The reaction O-H* + O-ZrCl3* → (O)2ZrCl2* + HCl (later ligand exchange; following O-H* + ZrCl4 → O-ZrCl3* + HCl; the grafted Zr is bonded to one O and one OH of the surface) on α-cristobalite SiO2(101) with 4.9 single Si-OH groups per nm² (surface supercell of 1.63 nm²) was studied in transition-state theory on HSE06-D3(BJ)//r2SCAN+rVV10 (remark: r2SCAN+rVV10 missed its lab check on barriers; the products lie above the transition state), where its log10 of the rate constant of crossing the barrier in s⁻¹ (100 °C) equals 5.3, its log10 of the rate constant of crossing the barrier in s⁻¹ (200 °C) equals 6.9, its log10 of the rate constant of crossing the barrier in s⁻¹ (300 °C) equals 8.0 and its log10 of the rate constant of crossing the barrier in s⁻¹ (400 °C) equals 8.7.